The removal of one surface atom as GeBr2(g) on (100) surface of Si0.5Ge0.5, reconstructed p(2×2) with buckled dimers and initially bare, after adsorbing 13.1 Br per square nanometre (1.23 nm² surface cell) was studied in rev-vdW-DF2//r2SCAN+rVV10 (remark: not checked against measurements; a rebuilt layer, which a real surface needn't reach; an upper bound; one random arrangement of the alloy), where its ΔE_removal at the most favorable site found, with any ligands drawn from the surface equals 0.90 eV.
The removal of one surface atom as GaCl(g) on GaAs(110) (initially clean) + 6.7 HCl(ads) per nm² (1.35 nm² surface cell) was studied in RPBE//r2SCAN+rVV10 (remark: not checked against measurements; a rebuilt layer, which a real surface needn't reach; an upper bound), where its ΔE_removal at the most favorable site found, with any ligands drawn from the surface equals 0.98 eV.
Within rev-vdW-DF2//r2SCAN+rVV10, the removal of one surface atom as SiF3(g) on Si(111):F (one F atop each top-layer Si atom) at an added F coverage of 10.4 per nm² (1.15 nm² surface cell) (remark: not checked against measurements; a rebuilt layer, which a real surface needn't reach; an upper bound) is found to have a ΔE_removal at the most favorable site found, with any ligands drawn from the surface of 2.56 eV.
The removal of one surface atom as NH3(g) on AlN(0001), with three F for every four top Al atoms, after adsorbing 4.0 HF per nm² (1.00 nm² cell) was studied in RPBE//r2SCAN+rVV10 (remark: not checked against measurements; a rebuilt layer, which a real surface needn't reach; an upper bound; the polar slab has an unscreened field), where its ΔE_removal at the most favorable site found, with any ligands drawn from the surface equals 1.87 eV.
Within RPBE//r2SCAN+rVV10, the removal of one surface atom as Rh(g) on initially bare Rh(111), after adsorbing 8.0 O per nm² (0.75 nm² cell) (remark: not checked against measurements; an upper bound; r2SCAN+rVV10's magnetism here may be an artefact) is found to have a ΔE_removal at the most favorable site found, with any ligands drawn from the surface of 5.83 eV.
Within RPBE//r2SCAN+rVV10, the removal of one surface atom as AuF3(g) on clean Au(100) surface after uptake of 17.8 F atoms/nm² (1.34 nm² surface cell) (remark: not checked against measurements; a rebuilt layer, which a real surface needn't reach; an upper bound) is found to have a ΔE_removal at the most favorable site found, with any ligands drawn from the surface of 0.55 eV.
Within r2SCAN+rVV10, the removal of one surface atom as H2O(g) on initially bare tetragonal SrTiO3(001), TiO2-ended, after adsorbing 14.9 HCl per nm² (1.21 nm² cell) (remark: not checked against measurements; a rebuilt layer, which a real surface needn't reach; an upper bound) is found to have a ΔE_removal at the most favorable site found, with any ligands drawn from the surface of 0.98 eV.
Within r2SCAN+rVV10, the removal of one surface atom as Mo(g) on clean Mo(211) surface after uptake of 8.3 N atoms/nm² (0.97 nm² surface cell) (remark: not checked against measurements; a rebuilt layer, which a real surface needn't reach; an upper bound; r2SCAN+rVV10's magnetism here may be an artefact) is found to have a ΔE_removal at the most favorable site found, with any ligands drawn from the surface of 6.63 eV.
The removal of one surface atom as LaBr3(g) on rearranged form of hydroxylated hexagonal La2O3(0001), with OH, after replacing 10.0 OH per nm² by Br (1.20 nm² cell) was studied in HSE06//r2SCAN+rVV10 (remark: not checked against measurements; a rebuilt layer, which a real surface needn't reach; an upper bound), where its ΔE_removal at the most favorable site found, with any ligands drawn from the surface equals 5.00 eV.
The removal of one surface atom as H2O(g) on HCl/GeO2(110) (rutile, 8.4 molecules nm⁻² adsorbed on the clean surface) (1.07 nm² surface cell) was studied in HSE06//r2SCAN+rVV10 (remark: not checked against measurements; an upper bound; sensitive to the slab's thickness), where its ΔE_removal at the most favorable site found, with any ligands drawn from the surface equals 0.94 eV.
The removal of one surface atom as CO2(g) on initially bare 4H-SiC(11-20), after adsorbing 3.7 O per nm² (1.07 nm² cell) was studied in r2SCAN+rVV10 (remark: not checked against measurements; a lower structure may exist; a rebuilt layer, which a real surface needn't reach; an upper bound), where its ΔE_removal at the most favorable site found, with any ligands drawn from the surface equals 8.40 eV.
Within r2SCAN+rVV10, the removal of one surface atom as HfF(g) on F/HfN(100) with 14.7 F atoms nm⁻² adsorbed on the originally clean surface (0.81 nm² surface cell) (remark: not checked against measurements; a rebuilt layer, which a real surface needn't reach; an upper bound; r2SCAN+rVV10's magnetism here may be an artefact) is found to have a ΔE_removal at the most favorable site found, with any ligands drawn from the surface of 7.77 eV.
Within RPBE//r2SCAN+rVV10, the removal of one surface atom as H2O(g) on initially bare rutile SnO2(110), after adsorbing 14.0 H per nm² (1.29 nm² cell) (remark: not checked against measurements; a rebuilt layer, which a real surface needn't reach; an upper bound; electrons probably enter the slab's conduction band, so it's sensitive to the cell and method; sensitive to the slab's thickness) is found to have a ΔE_removal at the most favorable site found, with any ligands drawn from the surface of 0.44 eV.
The removal of one surface atom as NH3(g) on GaN (0001) face bearing NH3 on one in four first-layer Ga atoms and NH2 on all the others, once it has adsorbed 3.8 HCl/nm² (1.05 nm² surface cell) was studied in RPBE//r2SCAN+rVV10 (remark: not checked against measurements; a rebuilt layer, which a real surface needn't reach; an upper bound; the polar slab has an unscreened field), where its ΔE_removal at the most favorable site found, with any ligands drawn from the surface equals 0.34 eV.
The removal of one surface atom as H2O(g) on α-quartz SiO2(10-10) with 7.6 vicinal silanols per nm², after adsorbing 0.8 HCl per nm² (1.31 nm² surface cell) was studied in HSE06//r2SCAN+rVV10 (remark: not checked against measurements; an upper bound), where its ΔE_removal at the most favorable site found, with any ligands drawn from the surface equals 0.80 eV.
The removal of one surface atom as CH(g) on diamond(100)-(2×1), with one H on each dimer atom, after adsorbing 2.0 O per nm² (1.01 nm² cell) was studied in rev-vdW-DF2//r2SCAN+rVV10 (remark: not checked against measurements; a rebuilt layer, which a real surface needn't reach; an upper bound), where its ΔE_removal at the most favorable site found, with any ligands drawn from the surface equals 8.52 eV.
The removal of one surface atom as H2O(g) on reorganized amorphous Al2O3 surface with fluorine after HF adsorption to a coverage of 5.4 nm⁻² (1.11 nm² surface cell) was studied in RPBE//r2SCAN+rVV10 (remark: not checked against measurements; a rebuilt layer, which a real surface needn't reach; an upper bound; one patch of a glass that a learned potential made), where its ΔE_removal at the most favorable site found, with any ligands drawn from the surface equals 0.71 eV.
The removal of one surface atom as GeH4(g) on Ge(110):H (one H atop each top-layer Ge atom) at an added H coverage of 8.8 per nm² (1.36 nm² surface cell) was studied in HSE06//r2SCAN+rVV10 (remark: not checked against measurements; a rebuilt layer, which a real surface needn't reach; an upper bound), where its ΔE_removal at the most favorable site found, with any ligands drawn from the surface equals 1.09 eV.
The removal of one surface atom as Ag(g) on clean Ag(111) surface after uptake of 10.4 O atoms/nm² (0.86 nm² surface cell) was studied in RPBE//r2SCAN+rVV10 (remark: not checked against measurements; a rebuilt layer, which a real surface needn't reach; an upper bound), where its ΔE_removal at the most favorable site found, with any ligands drawn from the surface equals 2.15 eV.
Within RPBE//r2SCAN+rVV10, the removal of one surface atom as Ru(g) on clean Ru(10-10) surface after uptake of 4.4 Cl atoms/nm² (0.92 nm² surface cell) (remark: not checked against measurements; an upper bound; its electronic state is in doubt; r2SCAN+rVV10's magnetism here may be an artefact) is found to have a ΔE_removal at the most favorable site found, with any ligands drawn from the surface of 7.00 eV.
Within rev-vdW-DF2//r2SCAN+rVV10, the removal of one surface atom as Nb(g) on clean Nb(110) surface after uptake of 3.3 Br atoms/nm² (0.92 nm² surface cell) (remark: not checked against measurements; an upper bound) is found to have a ΔE_removal at the most favorable site found, with any ligands drawn from the surface of 8.43 eV.
Within rev-vdW-DF2//r2SCAN+rVV10, the removal of one surface atom as SiS(g) on S-covered CoSi2(111), Si-Co-Si trilayer terminated (3.6 S per nm², starting from the bare surface) (1.10 nm² surface cell) (remark: not checked against measurements; a rebuilt layer, which a real surface needn't reach; an upper bound) is found to have a ΔE_removal at the most favorable site found, with any ligands drawn from the surface of 2.71 eV.
The removal of one surface atom as SiF4(g) on rearranged NH2/NH-terminated amorphous Si3N4 after adsorption of 6.9 HF/nm² (1.16 nm² surface cell) was studied in HSE06//r2SCAN+rVV10 (remark: not checked against measurements; a rebuilt layer, which a real surface needn't reach; an upper bound; one patch of a glass that a learned potential made; the starting surface has a lower form), where its ΔE_removal at the most favorable site found, with any ligands drawn from the surface equals 4.72 eV.
Within rev-vdW-DF2//r2SCAN+rVV10, the removal of one surface atom as Zr(g) on initially bare ZrN(100), after adsorbing 19.1 S per nm² (0.84 nm² cell) (remark: not checked against measurements; a rebuilt layer, which a real surface needn't reach; an upper bound; its electronic state is in doubt; the slab may be too thin) is found to have a ΔE_removal at the most favorable site found, with any ligands drawn from the surface of 11.52 eV.
Within RPBE//r2SCAN+rVV10, the removal of one surface atom as TiCl4(g) on TiO2(001) (anatase, initially bare) after HCl adsorption to a surface coverage of 10.9 per square nanometer (1.28 nm² surface cell) (remark: not checked against measurements; a rebuilt layer, which a real surface needn't reach; an upper bound; the starting surface has a lower form) is found to have a ΔE_removal at the most favorable site found, with any ligands drawn from the surface of -0.27 eV.